DFT results

When BaPdTe [F-43m] is calculated with DFT-r2SCAN, the hole effective mass (harmonic mean over directions) is 0.259 mₑ.
We ran DFT-PBEsol on Al4As3Sb [Pmm2] (remark: doubtful) and found that its hole effective mass (harmonic mean over directions) is 0.356 mₑ.
We ran DFT-PBEsol on Ac2NSeI [C2/m] and found that its hole effective mass (harmonic mean over directions) is 1.560 mₑ.
We ran SOGGA on LaY2Cu3O6 [C2/m] and found that its hole effective mass (harmonic mean over directions) is 1.870 mₑ.
When vacancy-ordered double perovskite Cs2TeBr6 is calculated with DFT-r2SCAN, the hole effective mass (harmonic mean over directions) is 1.719 mₑ.
When LaH2I [R-3m] is calculated with DFT-r2SCAN, the hole effective mass (harmonic mean over directions) is 1.432 mₑ.
We ran TASK on InB3N4 [P-43m] (remark: doubtful) and found that its hole effective mass (harmonic mean over directions) is 0.890 mₑ.
When La3O4At [P4/mmm] is calculated with r²SCAN+D3(BJ)-ATM (remark: doubtful), the hole effective mass (harmonic mean over directions) is 2.218 mₑ.
When Ca2La2CuAgP4 [Cm] is calculated with r²SCAN+rVV10, the hole effective mass (harmonic mean over directions) is 0.378 mₑ.
When As4SeS3Br4 [Cm] is calculated with TASK, the hole effective mass (harmonic mean over directions) is 1.600 mₑ.
When Hf2N2Te [Immm] is calculated with MVS, the hole effective mass (harmonic mean over directions) is 0.673 mₑ.
When RbBaSrTlI6 [R3] is calculated with vdW-DF2, the hole effective mass (harmonic mean over directions) is 2.131 mₑ.